First-principles data

Crystal, Symmetry, Method, Remark, Result
Zr₄CN, I-4m2, PET-OMAD-S (machine-learned potential), -, elastic constant C44 83.56 GPa; Poisson's ratio (Hill average) 0.263; longitudinal speed of sound in a polycrystal 6.405 km/s; transverse speed of sound in a polycrystal 3.632 km/s; elastic Debye temperature 471.9 K
ZrWGe, P-62m, PET-OMAD-S (machine-learned potential), -, elastic constant C44 108.6 GPa; Poisson's ratio (Hill average) 0.290; longitudinal speed of sound in a polycrystal 5.142 km/s; transverse speed of sound in a polycrystal 2.796 km/s; elastic Debye temperature 360.9 K
Mg2CdZn2O5, R-3m, PET-MAD-S 1.6 (machine-learned potential), -, elastic constant C44 69.80 GPa; Poisson's ratio (Hill average) 0.291; longitudinal speed of sound in a polycrystal 6.680 km/s; transverse speed of sound in a polycrystal 3.628 km/s; elastic Debye temperature 555.8 K
Mg2Zn3O5, R3m, MACE-MPA-0 (machine-learned potential), -, elastic constant C44 38.03 GPa; Poisson's ratio (Hill average) 0.342; longitudinal speed of sound in a polycrystal 6.494 km/s; transverse speed of sound in a polycrystal 3.181 km/s; elastic Debye temperature 460.4 K
SrIn₂SnO₆, R3, SevenNet-l3i5 (machine-learned potential), -, elastic constant C44 46.16 GPa; Poisson's ratio (Hill average) 0.328; longitudinal speed of sound in a polycrystal 5.554 km/s; transverse speed of sound in a polycrystal 2.807 km/s; elastic Debye temperature 387.1 K
NbTiMo₂, F-43m, GGA-PBEsol, -, "elastic constant C44 45.23 GPa; Drude plasma energy (mean over directions) 7.709 eV; resistivity times mean free path, ρλ (mean over directions) 5.205 10⁻¹⁶ Ω m²; Poisson's ratio (Hill average) 0.371; longitudinal speed of sound in a polycrystal 5.745 km/s; transverse speed of sound in a polycrystal 2.600 km/s"
FePb₂, I4/mcm, HSE06, doubtful, elastic constant C44 17.78 GPa; Poisson's ratio (Hill average) 0.304; longitudinal speed of sound in a polycrystal 2.751 km/s; transverse speed of sound in a polycrystal 1.461 km/s; elastic Debye temperature 169.4 K
VMoSi₂C₄, P3m1, PET-OMat-S (machine-learned potential), -, elastic constant C44 57.18 GPa; Poisson's ratio (Hill average) 0.319; longitudinal speed of sound in a polycrystal 8.244 km/s; transverse speed of sound in a polycrystal 4.252 km/s; elastic Debye temperature 631.7 K
Fe₃Al₂Si, P4/mmm, SevenNet-0 (machine-learned potential), -, elastic constant C44 73.96 GPa; Poisson's ratio (Hill average) 0.361; longitudinal speed of sound in a polycrystal 6.803 km/s; transverse speed of sound in a polycrystal 3.173 km/s; elastic Debye temperature 471.7 K
Ta₄C, I4₁/amd, PET-OMAD-S (machine-learned potential), -, elastic constant C44 96.56 GPa; Poisson's ratio (Hill average) 0.315; longitudinal speed of sound in a polycrystal 4.832 km/s; transverse speed of sound in a polycrystal 2.511 km/s; elastic Debye temperature 336.8 K
ScZrTaO₆, P4₂nm, MACE-MPA-0+D3(BJ) (machine-learned potential), -, elastic constant C44 87.89 GPa; Poisson's ratio (Hill average) 0.307; longitudinal speed of sound in a polycrystal 7.188 km/s; transverse speed of sound in a polycrystal 3.793 km/s; elastic Debye temperature 545.6 K
In₄PAsSb₂, P-4m2, SevenNet-l3i5 (machine-learned potential), -, elastic constant C44 21.24 GPa; Poisson's ratio (Hill average) 0.316; Vickers hardness (empirical estimate) 2.734 GPa; longitudinal speed of sound in a polycrystal 3.594 km/s; transverse speed of sound in a polycrystal 1.863 km/s; elastic Debye temperature 195.2 K
Cs₂ZnO₂, I4/mmm, PET-OMat-S (machine-learned potential), -, elastic constant C44 7.29 GPa; Poisson's ratio (Hill average) 0.316; longitudinal speed of sound in a polycrystal 2.712 km/s; transverse speed of sound in a polycrystal 1.407 km/s; elastic Debye temperature 153.6 K
TaIrSi, F-43m, r²SCAN, -, elastic constant C44 116.5 GPa; Poisson's ratio (Hill average) 0.319; longitudinal speed of sound in a polycrystal 5.268 km/s; transverse speed of sound in a polycrystal 2.718 km/s; elastic Debye temperature 350.2 K
Ag5Cu4, I4/mmm, MACE-MPA-0 (machine-learned potential), -, elastic constant C44 57.62 GPa; Poisson's ratio (Hill average) 0.380; longitudinal speed of sound in a polycrystal 3.742 km/s; transverse speed of sound in a polycrystal 1.647 km/s; elastic Debye temperature 222.2 K
Li4Cu, I4/mmm, MACE-MPA-0 (machine-learned potential), -, elastic constant C44 13.23 GPa; Poisson's ratio (Hill average) 0.314; longitudinal speed of sound in a polycrystal 4.040 km/s; transverse speed of sound in a polycrystal 2.103 km/s; elastic Debye temperature 273.5 K
AlLaSn, P6₃/mmc, SevenNet-0 (machine-learned potential), -, elastic constant C44 16.28 GPa; Poisson's ratio (Hill average) 0.366; longitudinal speed of sound in a polycrystal 3.666 km/s; transverse speed of sound in a polycrystal 1.688 km/s; elastic Debye temperature 188.6 K
Ca₂MgNBi, P4/mmm, GGA-PBEsol, -, elastic constant C44 63.90 GPa; Poisson's ratio (Hill average) 0.182; longitudinal speed of sound in a polycrystal 5.025 km/s; transverse speed of sound in a polycrystal 3.134 km/s; elastic Debye temperature 373.8 K
Zr₆CO₂, P-31m, MACE-MPA-0 (machine-learned potential), -, elastic constant C44 65.42 GPa; Poisson's ratio (Hill average) 0.318; longitudinal speed of sound in a polycrystal 6.191 km/s; transverse speed of sound in a polycrystal 3.197 km/s; elastic Debye temperature 418.8 K
BaZn₂Ni, R-3m, MACE-MPA-0 (machine-learned potential), -, elastic constant C44 12.89 GPa; Poisson's ratio (Hill average) 0.310; longitudinal speed of sound in a polycrystal 3.592 km/s; transverse speed of sound in a polycrystal 1.885 km/s; elastic Debye temperature 218.3 K
Ta₅Pd, P4/mmm, PET-OMat-S (machine-learned potential), -, elastic constant C44 64.79 GPa; Poisson's ratio (Hill average) 0.380; longitudinal speed of sound in a polycrystal 4.017 km/s; transverse speed of sound in a polycrystal 1.764 km/s; elastic Debye temperature 227.2 K
Ce₃Ni₂O₆, I4/mmm, PET-OMat-S (machine-learned potential), -, elastic constant C44 19.95 GPa; Poisson's ratio (Hill average) 0.334
Cd₂Hg₂SeTe₃, P3m1, Stillinger-Weber (force field), -, elastic constant C44 16.21 GPa; Poisson's ratio (Hill average) 0.321; longitudinal speed of sound in a polycrystal 3.135 km/s; transverse speed of sound in a polycrystal 1.609 km/s; elastic Debye temperature 168.3 K
Rh₂Sb, Fm-3m, GGA-PBEsol, -, elastic constant C44 52.64 GPa; Poisson's ratio (Hill average) 0.358; longitudinal speed of sound in a polycrystal 5.019 km/s; transverse speed of sound in a polycrystal 2.359 km/s; elastic Debye temperature 303.5 K